Calculated properties

bare α-quartz SiO2(0001) with a siloxane-bridged termination, band of the Hf-N stretch of N bonded to two C and Hf (mixed with the torsion of CH3 bonded to C; one mode per cell) at the reacting site after the step Hf(NEtMe)4 → Hf(NEtMe)3* + NEtMe*, in-plane cell area of 1.4 nm²
functional: r²SCAN+rVV10
remark: the product may have lower forms
fraction of the band's vibrational character from the assigned motion: 31 %

pristine Ru(0001), band of the skeletal bend at C bonded to two C, O and Ru (the 4th highest in wavenumber of 4 such; one mode per cell) at the reacting site after the step Cu(acac)2 → Cu(acac)* + acac*, in-plane cell area of 1.0 nm²
functional: r²SCAN+rVV10
remark: the product may have lower forms
fraction of the band's vibrational character from the assigned motion: 42 %